crystal & case & functional & remark & result \\
\hline
reaction CoCp(CO)2* → CoCp(CO)* + CO* on Si-terminated CoSi2(111) precovered with 16.1 Si per nm² & surface cell area 1.49 nm² & r²SCAN+rVV10//rev-vdW-DF2 & the same calculation in rev-vdW-DF2 missed its lab check on clean surfaces' barriers & reaction barrier measured from the adsorbed reactant 0.96 eV; TS energy vs. gas-phase reactant -0.15 eV; transition-state destabilization relative to the clean surface, both energies referenced to the gas (positive = less stable) 0.52 eV \\
bond-breaking step that turns adsorbed AlH(CH$_3$)$_2$Cl into adsorbed Al(CH$_3$)$_2$Cl plus hydrogen adatom on Al/Ru-terminated RuAl(110) & - & rev-vdW-DF2 & this method missed its lab check; the saddle is mainly another motion than the bond's breaking; further bonds break past the saddle & reaction barrier measured from the adsorbed reactant 0.06 eV \\
reaction Cu(hfac)(cod)* → Cu(cyclo[CCH2CH2CHCHCH2CH2CH])(hfac)* + H* on Al-terminated θ-CuAl2(001) precovered with 15.9 Al per nm² & 1.83 nm² cell, cod: 1,5-cyclooctadiene, hfac: hexafluoroacetylacetonate & r²SCAN+rVV10//rev-vdW-DF2 & the same calculation in rev-vdW-DF2 missed its lab check on clean surfaces' barriers; the surface itself rearranges & reaction barrier measured from the adsorbed reactant 1.55 eV; TS energy vs. gas-phase reactant -1.53 eV \\
elementary step N$_2$O* → NO* + N* on EtCp-covered Ir(111) (1.9 EtCp nm⁻²) & surface cell area 1.61 nm² & optB88-vdW//rev-vdW-DF2 & the same calculation in rev-vdW-DF2 missed its lab check on clean surfaces' barriers & reaction barrier measured from the adsorbed reactant 0.65 eV; TS energy vs. gas-phase reactant -0.25 eV \\
the reaction (CH3)3CNH2* → CH3C(CH2)(CH3)NH2* + H* on Mo(110) precovered with 2.3 (Cp) per nm² & 1.75 nm² cell & rev-vdW-DF2 & this method missed its lab check on clean surfaces' barriers & reaction barrier measured from the adsorbed reactant 0.72 eV \\
reaction MoH2(cyclo[CCHCHCHCH])(Cp)* → MoH2(Cp)* + cyclo[CCHCHCHCH]* on Si-terminated Mo5Si3(110) & - & r²SCAN+rVV10//rev-vdW-DF2 & the same calculation in rev-vdW-DF2 missed its lab check & reaction barrier measured from the adsorbed reactant 0.40 eV \\
the reaction Rh(C2H4)2(acac)* → Rh(C2H4)2* + acac* on Rh(211) precovered with 1.7 acac per nm² & 1.78 nm² cell, acac: acetylacetonate & rev-vdW-DF2 & this method missed its lab check on clean surfaces' barriers; a lower path may have been missed; DFT didn't follow the whole path & reaction barrier measured from the adsorbed reactant 0.57 eV \\
Al(Me-amd) dissociation on Co(0001) (Al(Me-amd)* → Al* + Me-amd*) & Me-amd: N,N'-dimethylacetamidinate & rev-vdW-DF2 & this method missed its lab check & reaction barrier measured from the adsorbed reactant 1.02 eV \\
reaction SiH$_3$N(CH$_3$)$_2$* → N(CH$_3$)$_2$* + SiH$_3$* on the Ni/Si termination of NiSi(111) precovered by iPr-amd at 1.3 per nm² & 1.54 nm² cell, iPr-amd: N,N'-diisopropylacetamidinate & r²SCAN+rVV10//rev-vdW-DF2 & the same calculation in rev-vdW-DF2 missed its lab check on clean surfaces' barriers; an adsorbed state may be short-lived; only an estimate, as no saddle converged & reaction barrier measured from the adsorbed reactant 0.11 eV \\
the reaction Ti(CH3NCH2)(N(CH3)2)* → Ti(N(CH3)2)* + CH3NCH2* on Si/Ti-terminated Ti5Si3(0001) & - & rev-vdW-DF2 & this method missed its lab check; the program warned about an electronic state & reaction barrier measured from the adsorbed reactant 0.76 eV \\
reaction CoCp(CO)2* → Co(cyclo[CCHCHCHCH])(CO)2* + H* on Co/Si-terminated CoSi(100) precovered with 20.5 Co per nm² & surface cell area 1.56 nm² & r²SCAN+rVV10//rev-vdW-DF2 & the same calculation in rev-vdW-DF2 missed its lab check on clean surfaces' barriers; the energy of spin polarization is rev-vdW-DF2's; a pose with a barely broken bond is lower; an adsorbate's ring lies on the surface, and has nearly left its metal; an adsorbed state may be short-lived; it may split as it lands; the slab's lower magnetic state isn't used & reaction barrier measured from the adsorbed reactant 0.37 eV \\
CHCHNCH(ads) → CHCHN(ads) + CH(ads) on NiAl(100) with Al termination & - & rev-vdW-DF2 & this method missed its lab check & reaction barrier measured from the adsorbed reactant 0.67 eV \\
reaction Ru(PF$_3$)$_2$* → Ru(PF$_3$)* + PF$_3$* on Ru/Si-terminated CsCl-type RuSi(110) precovered with 14.4 Si per nm² & surface cell area 0.97 nm² & rev-vdW-DF2 & this method missed its lab check on clean surfaces' barriers; the surface itself rearranges; the layer rearranges into a higher form than its reference, and a lower one may exist; the barrier may be too high, as the path starts above the reactants' lowest state & reaction barrier measured from the adsorbed reactant 1.64 eV \\
elementary step Si$_3$H$_8$(ads) → SiH$_3$SiH$_2$SiH$_2$(ads) + H(ads) on CO-precovered (5.7 nm⁻²) δ-Ni$_2$Si(100) with Ni termination, indexed in the b < a < c setting & surface cell area 1.05 nm² & RPBE//rev-vdW-DF2 & the layer rearranges into a higher form than its reference, and a lower one may exist; it may split as it lands & reaction barrier measured from the adsorbed reactant 0.15 eV \\
the reaction SiCl2F2* → SiClF2* + Cl* on Si-terminated HfSi(210) (axes b < c < a) & - & RPBE//rev-vdW-DF2 & DFT didn't follow the whole path; the reactant is unbound in this method, so this means little & reaction barrier measured from the adsorbed reactant 0.44 eV \\
reaction Co(tmeda)* → Co(CH3N(CH2)CH2CH2N(CH3)CH3)* + H* on Al/Co-terminated CoAl(110) precovered with 5.5 AlCl per nm² & 0.91 nm² cell, tmeda: tetramethylethylenediamine & rev-vdW-DF2 & this method missed its lab check on clean surfaces' barriers; an adsorbed state may be short-lived & reaction barrier measured from the adsorbed reactant 0.92 eV; reverse barrier referenced to the products adsorbed separately 0.99 eV \\